First-principles data

r2SCAN+U predicts that monoclinic Na2MnGeO4 (Pc) has an absolute value of the nuclear quadrupole coupling constant of germanium of 1.56 MHz and a highest Ge NQR frequency of 0.245 MHz.
DFT-r2SCAN predicts that orthorhombic LaTiO2N (I212121) has an absolute value of the nuclear quadrupole coupling constant of titanium of 13.9 MHz, a highest Ti NQR frequency of 2.76 MHz, an EFG V_zz (N) of -2.29 ×10²¹ V/m², a (V_xx − V_yy)/V_zz at the N site of 0.12, an absolute value of the nuclear quadrupole coupling constant of nitrogen of 1.13 MHz and a highest N NQR frequency of 0.884 MHz.
r2SCAN+rVV10 gives triclinic C15H10BrClO (P-1) an absolute value of the nuclear quadrupole coupling constant of bromine of 550 MHz, a highest Br NQR frequency of 276 MHz, an EFG V_zz (Cl) of 34.5 ×10²¹ V/m², a (V_xx − V_yy)/V_zz at the Cl site of 0.16, an absolute value of the nuclear quadrupole coupling constant of chlorine of 68.1 MHz and a highest Cl NQR frequency of 34.2 MHz.
r2SCAN+U+rVV10 gives CoBr2·2H2O (C2/m) an absolute value of the nuclear quadrupole coupling constant of oxygen of 9.98 MHz, a highest O NQR frequency of 2.84 MHz, an EFG V_zz (H) of 3.77 ×10²¹ V/m², a (V_xx − V_yy)/V_zz at the H site of 0.14, an absolute value of the nuclear quadrupole coupling constant of hydrogen of 0.260 MHz and a highest H NQR frequency of 0.205 MHz.
DFT-r2SCAN predicts that cubic CuNiCo4S8 (F-43m) has an absolute value of the nuclear quadrupole coupling constant of nickel of 3.66 MHz, a highest Ni NQR frequency of 1.83 MHz, an EFG V_zz (Co) of -2.68 ×10²¹ V/m², a (V_xx − V_yy)/V_zz at the Co site of 0.04, an absolute value of the nuclear quadrupole coupling constant of cobalt of 27.2 MHz and a highest Co NQR frequency of 5.82 MHz.
r2SCAN+rVV10 gives monoclinic Cs2SrCu2Cl6 (C2/m) an absolute value of the nuclear quadrupole coupling constant of strontium of 15.6 MHz, a highest Sr NQR frequency of 2.55 MHz, an EFG V_zz (Cu) of 12.1 ×10²¹ V/m², a (V_xx − V_yy)/V_zz at the Cu site of 0.02, an absolute value of the nuclear quadrupole coupling constant of copper of 64.1 MHz and a highest Cu NQR frequency of 32.1 MHz.
DFT-r2SCAN predicts that Ca3Cu6Ga2 (Im-3m) has an absolute value of the nuclear quadrupole coupling constant of copper of 28.9 MHz, a highest Cu NQR frequency of 14.5 MHz, an EFG V_zz (Ga) of 6.56 ×10²¹ V/m², a (V_xx − V_yy)/V_zz at the Ga site of 0.00, an absolute value of the nuclear quadrupole coupling constant of gallium of 27.1 MHz and a highest Ga NQR frequency of 13.6 MHz.
DFT-r2SCAN gives ZrTa2P (Cmcm) an absolute value of the nuclear quadrupole coupling constant of tantalum of 1120 MHz, a highest Ta NQR frequency of 222 MHz, an EFG V_zz (P) of 0.97 ×10²¹ V/m² and a (V_xx − V_yy)/V_zz at the P site of 0.80.